Computed values

indium monophosphide (F-43m, cubic), P primary knock-on atom (PKA), bonded to 4 In, 144-atom cell at 0 K, kicked along [-0.2 -1 -0.57], 29° from pointing at a bonded neighbour, on a line that passes 1.2 Å from the In atom 2.2 Å ahead, one trajectory after a recoil of 14.3 eV by PBEsol on r2SCAN geometries (remark: not checked against measurements) -> stored energy of the relaxed damage 4.60 eV
α-In2Se3-type Ga2SeTe2 monolayer ordered Te-Ga-Se-Ga-Te upward, relaxed from a polar start, fourfold metal below and sixfold above by HSE06 on r2SCAN+rVV10 geometries (remark: not checked against measurements; the polar form has no barrier to reversal; another form is lower than the polar one) -> absolute Γ-point VBM position (referenced to the vacuum above) -5.855 eV, M-valley conduction band edge Ec relative to the vacuum level on the upper side -4.622 eV
α-cristobalite SiO2(101) with 2.4 OSiMe3 and 2.4 OH per nm², C atom (in a molecule with no bond to the surface; bonded to 3 H and C; C-C 1.53 Å) of intact adsorbed 2,2,6,6-tetramethyl-3,5-heptanedione (enol), coverage 0.61 per nm² by r2SCAN+rVV10 (remark: one of several forms of this termination) -> r(C-H) 1.09 Å, height along the surface normal, measured from the adsorbate-free slab's topmost heavy atom -0.9 Å
amorphous indium zinc oxide with an atomic In:Zn ratio of 1:2, O atom (bonded to 2 In and 2 Zn; 2.73 Å from the defect) at an O vacancy (charge 0; the missing O was bonded to 1 In and 3 Zn; nearest metals Zn at 1.5 Å, Zn at 1.7 Å, Zn at 1.8 Å, In at 2.8 Å and In at 2.9 Å) by r2SCAN (remark: such values missed their lab check; a learned potential made the glass) -> C_Q (e²qQ/h) of ¹⁷O 2.16 MHz, EFG asymmetry parameter η 0.31
4H-carborundum (P6_3mc, hexagonal), Mg_Si-Vac_Si complex, in its lowest form at each charge by HSE06 (remark: the spin is unsure; not checked against measurements) -> relaxation volume at charge +1, Fermi level at the top of the valence band 9.2 Å³, defect relaxation volume in charge state +1 at EF = E_CBM 9.5 Å³, strain derivative of the defect formation energy, dE_f/dε, for biaxial tension in the (001) plane, q = +1, EF at the VBM -198 meV/%, strain sensitivity of the defect formation energy under [100] uniaxial tensile stress, signed minimum over orientations (q = +1, Fermi level at VBM) -133 meV/%, max ∂E_form/∂ε for [100] uniaxial stress, tension positive, maximum taken over orientations, charge state q = +1, εF = VBM 23 meV/%
the reactant complex of the gas-phase protolysis Ti(CH3O)2Br2 + CH3OH → Ti(CH3O)3Br + HBr, singlet by ωB97X-D3(BJ) -> r(Ti–Br) of the scissile bond 2.44 Å, Mayer bond order of the Ti–Br bond broken in the reaction 0.87, r(H–O) of the scissile bond 0.97 Å, Mayer bond order of the H–O bond broken in the reaction 0.93, Ti–O separation for the bond created by the reaction 2.21 Å, titanium-oxygen bond order from Mayer analysis for the bond that the reaction forms 0.35
rutile-type TiO2 with 1 substitutional Bi on the Ti sublattice and 1 interstitial H per 16-formula-unit cell, lowest arrangement found, stress-free, space group P1, the ideal rutile cell's axes a ≤ b by PBEsol on r2SCAN+rVV10 geometries (remark: not checked against measurements; the rutile cell can't hold a distortion that may lower it) -> average BEC of O along a -3.01 e, average Born effective charge of O along the b axis -3.05 e, mean Z*cc(O) -3.62 e, average BEC of H along a 0.77 e, average Born effective charge of H along the b axis 0.57 e, mean Z*cc(H) 0.44 e
amorphous indium gallium zinc oxide with an atomic ratio of In:Ga:Zn = 4:2:3, In atom (neighbours O at 2.14, 2.15, 2.18, 2.23, 2.23 and 2.37 Å; nearest metal Zn at 3.02 Å; 4.8 Å from the defect) at an O vacancy with one H 2.8 Å away (charge 0; as H on metal; the missing O was bonded to 2 In and 1 Ga; the metals nearest to the vacant site are Ga at 1.8 Å, Ga at 2.3 Å, In at 2.4 Å, Zn at 2.5 Å and In at 2.9 Å) by LAK on r2SCAN geometries (remark: not checked against measurements; a learned potential made the glass; it may ionize in a larger cell; the isotropic part lacks core polarization; this form is never the stable one in HSE06) -> isotropic hyperfine constant A_iso of ¹¹⁵In 88.0 MHz, smallest-magnitude principal value of the ¹¹⁵In hyperfine tensor 85.0 MHz, middle eigenvalue of the In-115 hyperfine matrix (ordered by magnitude) 86.0 MHz, ¹¹⁵In hyperfine interaction along the principal axis of strongest coupling 93.0 MHz
HfCpCl2 adsorbed on Si-terminated HfSi(210) (axes b < c < a) by optB88-vdW//rev-vdW-DF2 (remark: the same calculation in rev-vdW-DF2 missed its lab check) -> energy of formation from Hf(s), CH4(g), HCl(g) and H2(g) -0.70 eV
carbon (Fd-3m, cubic), point defect W_C, charge +2, W relaxed off the site, no free-carrier scattering, 1e20 defects/cm³ by HSE06 (partly with r2SCAN force constants) + T-matrix and Boltzmann transport (remark: the same calculation in r2SCAN missed its lab check on dopants that give free carriers; from a small supercell, whose images affect the defect strongly) -> avg. phonon-defect scattering rate (ΔIFC only, f = 4 THz) 0.38 ns⁻¹, avg. phonon-defect scattering rate (ΔIFC only, f = 6 THz) 2.0 ns⁻¹, avg. phonon-defect scattering rate (ΔIFC only, f = 8 THz) 6.5 ns⁻¹, avg. phonon-defect scattering rate (ΔIFC only, f = 12 THz) 45 ns⁻¹, avg. phonon-defect scattering rate (ΔIFC only, f = 16 THz) 190 ns⁻¹, avg. phonon-defect scattering rate (ΔIFC only, f = 24 THz) 170 ns⁻¹
α-Ga2O3 (R-3c), Ce on Ga's site, in the growth that favours it most, with chemical potentials relative to the elements of -4.51 eV for Ce and -0.17 eV for Ga by r2SCAN with HSE06 band edges (remark: not checked against measurements) -> defect formation energy ΔHD,q (q = +1, EF = EV) -1.09 eV, defect formation energy at mid-gap 1.23 eV
In-substituted tetragonal MoSi2(110) (one Mo site, 4.6 Å below the Mo/Si-terminated surface) by BEEF-vdW on rescaled rev-vdW-DF2 geometries (remark: the same calculation in rev-vdW-DF2 missed its lab check on pure metals) -> ΔE for host + InH3(g) → host with In in place of one Mo + 3/2 H2(g) + Mo(s) 3.25 eV
Ir(111)-(2×2)-O (θ = 1/4, fcc sites), F atom (bonded to Ir of the surface) of reacted hexafluorobutadiene (split into F (on Ir) and C4F5 (on Ir and O)), coverage 0.98 per nm² by RPBE ΔSCF on r2SCAN+rVV10 geometries (remark: not checked against measurements; other products may be lower) -> ΔEB(F 1s) + Φ(adsorbate-free surface), relative to gaseous C4F6 F bonded to C at 1.31 Å -6.95 eV
amorphous indium gallium oxide with an atomic In:Ga ratio of 2:1, Ga atom (bonded to 4 O; 3.09 Å from the defect) at interstitial H (charge +1; as a hydroxyl; nearest metals In at 2.5 Å, In at 2.7 Å, In at 2.7 Å, In at 2.8 Å and In at 2.9 Å) by r2SCAN (remark: such values missed their lab check; a learned potential made the glass) -> ⁷¹Ga C_Q 15.6 MHz, EFG asymmetry parameter η 0.58
amorphous indium zinc oxide with an atomic In:Zn ratio of 2:1, O atom (bonded to 2 In and 2 Zn; 3.33 Å from the defect) at interstitial H (charge +1; as a hydroxyl; nearest metals Zn at 2.4 Å, In at 2.6 Å, In at 2.8 Å, In at 2.8 Å and In at 3.4 Å) by r2SCAN (remark: not checked against measurements; a learned potential made the glass; includes a lasting rearrangement of the glass; without the cell's charged background, about 0.2 eV higher per unit of positive charge; with the core hole its sign may differ) -> O 1s BE shift (initial state only) vs. mean O BE of the defect-free film -0.44 eV, ΔEB(O 1s, initial state) with respect to the same site in the defect-free cell -0.20 eV
Ge(110), with one H on each top Ge atom, band of the bend of GeH bonded to three Ge (24 modes per cell), 1.4 nm² cell by PBEsol (remark: not checked against measurements) -> IIR per cell (E ⊥ surface) 10 km/mol
bare Mo(110) surface, band of the C-H stretch of CH3 bonded to N (the higher in wavenumber of 2 such; 2 modes per cell) at the reacting site before the step NMe2* → MeN=CH2* + H* (earlier: NMe2 is adsorbed alone), 1.1 nm² cell by r2SCAN+rVV10 -> mean length of the bonds involved in the stretch 1.099 Å, k∥ (Cartesian, interatomic, along the bond) 28.1 eV/Å²
amorphous In-Ga-Zn oxide (In:Ga:Zn = 1:1:2), O atom (bonded to 3 In and 1 Zn; 3.58 Å from the defect) at interstitial H (charge -1; as a hydroxyl; nearest metals Zn at 2.5 Å, Zn at 2.6 Å, Ga at 2.7 Å, In at 2.9 Å and Zn at 3.0 Å) by LAK on r2SCAN geometries (remark: such values missed their lab check; a learned potential made the glass; metals trap two of the electrons, and in HSE06 such forms are almost never as stable as charge +1; includes a lasting rearrangement of the glass) -> C_Q (e²qQ/h) of ¹⁷O -2.53 MHz
parallel-stacked bilayer WSi2N4 (AbBcBbA BcCaCcB), at +4% biaxial strain, sites lettered from the bottom, anions in capitals by optB86b-vdW (remark: not checked against measurements) -> vacuum-aligned VBM (upper-side vacuum) -4.810 eV, CBM vs. vacuum (top surface) -3.835 eV
hydroxylated (0001) slab of hexagonal La2O3 bearing 10.0 OH per square nanometer of surface, reaction O-H* + O-La(iPrCp)2* → (O)2La(iPrCp)* + iPrCpH (later ligand exchange; following O-H* + La(iPrCp)3 → O-La(iPrCp)2* + iPrCpH; the grafted La is bonded to one O and two OH of the surface), 1.20 nm² cell by transition-state theory on rev-vdW-DF2//r2SCAN+rVV10 (remark: r2SCAN+rVV10 missed its lab check on barriers; the products lie above the transition state) -> base-10 logarithm of the barrier-crossing rate constant in s⁻¹ at 100 °C 3.2, base-10 logarithm of the barrier-crossing rate constant in s⁻¹ at 200 °C 5.2, base-10 logarithm of the barrier-crossing rate constant in s⁻¹ at 300 °C 6.5, base-10 logarithm of the barrier-crossing rate constant in s⁻¹ at 400 °C 7.4
Janus monolayer of SnS-type PbSnS2 with the SnS half above and the PbS half below, uniform polarization reversal at fixed lattice, s is the path length over all atoms by r2SCAN+rVV10 (remark: not checked against measurements) -> energy at reaction coordinate s = 0.1 Å with respect to the initial structure 7.4 meV per 4-atom cell, energy at reaction coordinate s = 0.21 Å with respect to the initial structure 18.4 meV per 4-atom cell, energy at reaction coordinate s = 0.28 Å with respect to the initial structure 22.6 meV per 4-atom cell, energy at reaction coordinate s = 0.38 Å with respect to the initial structure 23.6 meV per 4-atom cell, energy at reaction coordinate s = 0.44 Å with respect to the initial structure 22.9 meV per 4-atom cell, energy at reaction coordinate s = 0.52 Å with respect to the initial structure 18.8 meV per 4-atom cell
aluminium nitride, B_Al-Vac_N complex, net spin 1 μB at charge 0 and 0 μB at charge -1 by r2SCAN + one-dimensional multiphonon theory with HSE06 coupling (remark: a lower electronic state was found; one vibration describes it poorly; depends on where the coupling is taken; such values missed their lab check badly, and real capture can be far faster) -> direct non-radiative multiphonon capture cross-section for electrons at 300 K, defect initially in charge state 0 2.4e-17 cm²
a bilayer of H-MoSeTe (Te-Mo-Se from the bottom) on H-MoSeTe (Se-Mo-Te from the bottom) in AbA AcA stacking, sites lettered from the bottom, anions in capitals by HSE06-D3(BJ) on r2SCAN+rVV10 geometries (remark: not checked against measurements; sensitive to the layer spacing, which this method didn't relax) -> relative energy with respect to AbA BaB stacking 176.07 meV per unit cell
the reaction CH4* → CH3* + H* on Si-terminated NbSi2(10-12) precovered with 7.8 CH3 per nm², 1.53 nm² cell by harmonic transition-state theory on rev-vdW-DF2 (remark: this method missed its lab check on clean surfaces' barriers; the surface itself rearranges; may include a further rebuilding of the surface) -> log10(kf/s⁻¹) at 200 °C -1.9, log10(kf/s⁻¹) at 300 °C 0.1, log10(kf/s⁻¹) at 400 °C 1.5, log10 γ (reaction probability per gas-phase collision with the surface, no blocking by the layer, 300 °C) -11.6
Ta(CH3)3Cl2* → Ta(CH3)3Cl* + Cl* on H-precovered, Si-terminated TaSi2(10-12) (13.8 H/nm²), 1.53 nm² cell by r2SCAN+rVV10//rev-vdW-DF2 (remark: the same calculation in rev-vdW-DF2 missed its lab check on clean surfaces' barriers; the surface itself rearranges; it binds differently on the clean surface) -> ΔEa,app (covered − clean), with gas-phase reference states 1.43 eV
zirconium boride (P6/mmm, hexagonal), point defect Ti_i by PBEsol on r2SCAN geometries (remark: not checked against measurements; may not be converged with the cell's size) -> dissolution energy of Ti, referenced to bulk Ti 11.02 eV
unsupported 6-cation-layer (100) slab cleaved from ferroelectric o-ZrO2 (Pca21), polar axis c, 1×2 cell, bare, doped with 2 Sc for Zr and 1 O vacancy per 51 Å² cell, dopants in the second cation layer by LDA on r2SCAN+rVV10 geometries (remark: not checked against measurements; includes a move of the O vacancy to the surface) -> scandium dissolution energy (bixbyite Sc2O3 in, monoclinic ZrO2 out) 0.268 eV per Sc, change in the vacuum level difference across the slab relative to the undoped slab (surface closer to the dopants minus surface farther away) 0.08 eV
rhombohedral yttrium oxide fluoride, point defect Cd_Y by r2SCAN -> d_min(Cd–O), q = -4 2.51 Å, off-center displacement of Cd (charge state -4) 0.58 Å
reactant adduct in the vapor-phase protolysis step ZrCl4 + CH3SH → Zr(CH3S)Cl3 + HCl, singlet by ωB97X-D3(BJ) -> r(Zr–Cl) of the scissile bond 2.34 Å, Mayer bond order of the Zr–Cl bond broken in the reaction 1.05, r(H–S) of the scissile bond 1.34 Å, Mayer bond order of the H–S bond broken in the reaction 0.94, Zr–S separation for the bond created by the reaction 2.78 Å, zirconium-sulfur bond order from Mayer analysis for the bond that the reaction forms 0.44
(0001)-oriented α-Al2O3 with its surface hydroxylated to 15.3 bridging OH per nm², C atom (in C4H10AlO2; bonded to H, O and 2 C) of the adsorbed product of the step O-AlMe(OiPr)* + H2O2 → O-Al(OMe)(OiPr)* + H2O (earlier: AlMe2(OiPr) monomer binds at O-H and loses Me as CH4), coverage 0.73 per nm² by HSE06 ΔSCF on r2SCAN+rVV10 geometries (remark: its lab check passed, but had no case like this; the product may have lower forms) -> C 1s core ionization energy (relative to the vacuum level of the surface with no adsorbate, calibrated using one experimental peak) 290.11 eV
aqueous H2O2/HF oxidation of the Si-H bond, with Si(OSiH3)2(SiH3)-H as a cluster model of the native oxide of silicon, 3 further explicit waters, etchant at 1 mol/L, its parts already together, multistep oxidation by r2SCAN-D4/SMD//B3LYP-D4 (remark: this method missed its lab check; in ωB97M-V/SMD it lies below a neighboring minimum, so is no barrier from that side) -> free energy of TS1 (Si–O formation with H transfer) relative to the isolated reactants at 25 °C 56.6 kJ/mol
substitutional C on an O site with added H near the amorphous Al2O3/amorphous InGaZnO4 interface, 2.8 Å into the amorphous InGaZnO4 from interface 1 by HISS (remark: one site in one model; a metastable level in HSE06; includes a wider rearrangement of the stack; an unsure charge correction; its depth differs with its charge; the same calculation in HSE06 missed its lab check) -> trap energy ET − EV for the +4/+3 transition, with respect to the a-InGaZnO4 valence band 2.47 eV